Simulation summary

Sr2BiI (R-3m)
functional: GW (G0W0 from HSE06)
calculated band gap: 2.00 eV

AsAuF6 (Fm-3m), on the lattice of SbAuF6
functional: HSE
calculated band gap: 2.69 eV